CsGd₄Rb₃Te₈ (R-3m) by MACE-MPA-0 (machine-learned potential) -> min. optical phonon freq. at Γ (imag. as negative) 36.18 cm^-1
CCl₆SeSr₆ (P4/mmm) by WC -> min. optical phonon freq. at Γ (imag. as negative) -48.51 cm^-1
Co₂SnTi (P4/mmm), (001) in-plane biaxial strain of -0.5% by MACE-MPA-0 (machine-learned potential) -> min. optical phonon freq. at Γ (imag. as negative) 126.6 cm^-1
AlFe₆Ir (R-3m) by DFT-PBEsol -> min. optical phonon freq. at Γ (imag. as negative) 121.6 cm^-1
Al₂Cu₄Ir (R-3m) by SevenNet-0 (machine-learned potential) -> min. optical phonon freq. at Γ (imag. as negative) 38.43 cm^-1
BrI₃K₂Sn (I4mm) by PET-OMat-S (machine-learned potential) -> min. optical phonon freq. at Γ (imag. as negative) -43.68 cm^-1
V4MoGe3 (I4/mcm) by PET-MAD-S 1.6 (machine-learned potential) -> min. optical phonon freq. at Γ (imag. as negative) 87.52 cm^-1
Na2ThSb2 (P-3m1) by MACE-MPA-0 (machine-learned potential) -> min. optical phonon freq. at Γ (imag. as negative) 86.14 cm^-1
Hf2Zr4CoSn2 (Amm2) by MACE-MPA-0 (machine-learned potential) -> min. optical phonon freq. at Γ (imag. as negative) 69.78 cm^-1
Cs₂H₆NiPd (P-3m1) by DFT-PBEsol -> min. optical phonon freq. at Γ (imag. as negative) 39.87 cm^-1
CrNi2Sn (Pm-3m) by MACE-MPA-0 (machine-learned potential) (remark: not the ground state) -> min. optical phonon freq. at Γ (imag. as negative) 45.87 cm^-1
CaGa₂SSe₃ (P1) by PET-OMat-S+D3(BJ) (machine-learned potential) -> min. optical phonon freq. at Γ (imag. as negative) 76.23 cm^-1
CoMoRh₂ (Cmcm) by MACE-MPA-0 (machine-learned potential) -> min. optical phonon freq. at Γ (imag. as negative) 97.90 cm^-1
C6H7NS3 (P21/m) by rVV10 -> min. optical phonon freq. at Γ (imag. as negative) -45.13 cm^-1
Ga₅NiU (P4/mmm) by DFT-r2SCAN (remark: not the ground state; doubtful) -> min. optical phonon freq. at Γ (imag. as negative) 91.56 cm^-1
Ca2ScO3F (P4/nmm) by SevenNet-l3i5 (machine-learned potential) -> min. optical phonon freq. at Γ (imag. as negative) -121.2 cm^-1
RhTa (R-3m) by DFT-PBEsol -> min. optical phonon freq. at Γ (imag. as negative) 79.47 cm^-1
Co₄RuSi₅ (P4/m) by SevenNet-l3i5 (machine-learned potential) (remark: doubtful: it relaxed to a cell whose proportions differ from the given one's by over 8%) -> min. optical phonon freq. at Γ (imag. as negative) 92.23 cm^-1
C5H5NO3S (P21/c) by HSE06+D3(BJ) -> min. optical phonon freq. at Γ (imag. as negative) 19.80 cm^-1
Co₂Cr (Cmcm) by DFT-PBEsol -> min. optical phonon freq. at Γ (imag. as negative) 152.0 cm^-1
Li₃NbO₄ (I-42m) by PET-OMat-S (machine-learned potential) -> min. optical phonon freq. at Γ (imag. as negative) 245.3 cm^-1
Cu₂MoRh₂W (Imm2) by DFT-PBEsol -> min. optical phonon freq. at Γ (imag. as negative) -68.47 cm^-1
Ag3Cu3Sn2 (R3m) by PET-OMat-S (machine-learned potential) -> min. optical phonon freq. at Γ (imag. as negative) 32.72 cm^-1
Ce2FeNiN (P4/mmm) by MACE-MPA-0 (machine-learned potential) -> min. optical phonon freq. at Γ (imag. as negative) -71.62 cm^-1